Computed values

Crystal; Case; Method; Remark; Harmonic wavenumber [cm-1]
clean 2×1-reconstructed Si(001) surface; band of the rock of AsH2 bonded to Ge (one mode per cell) at the reacting site after the step AsH3(g) → AsH2* + H* (at neighbouring atoms of two dimers in one row (bare Ge and bare Ge)), computational cell 2.4 nm² in area; rev-vdW-DF2; the product may have lower forms; 590